r2SCAN+rVV10 with HSE06 band edges predicts that a selenium-on-aluminum antisite (SeAl) in aluminum selenide (Al₂Se₃) [No. 9] (4a position (0.03, 0.25, 0.5), optimal growth conditions for forming this defect) has a formation energy with Fermi level in mid gap of 0.87 eV.

r2SCAN+rVV10 with HSE06 band edges gives interstitial Bi in bismuthinite (Bi2S3) [Pnma] (in the growth that favours it most) a formation energy with Fermi level in mid gap of 1.00 eV.

r2SCAN with HSE06 band edges gives a substitutional nitrogen impurity at the sulfur site (NS) in CuNiSbS₃ [No. 19] (4a position (0.21, 0.13, 0.91), optimal growth conditions for forming this defect) a formation energy with Fermi level in mid gap of 2.69 eV.

r2SCAN+rVV10 with HSE06 band edges predicts that Ge vacancy in Ba2GeP2 [P21/c] (in the growth that favours it most) has a formation energy with Fermi level in mid gap of 1.05 eV.